compound; space group; case; functional; result
LaBiAl2O6; R32; -; DFT (r2SCAN); enthalpy of formation -2.93 eV per atom
CdSn3S4; R-3m, No. 166; uniaxial strain ∥ [0001]: -3%; DFT (PBE); "strain energy 3.794 meV atom⁻¹; applied uniaxial stress (σ > 0 for tension) -1.595 GPa"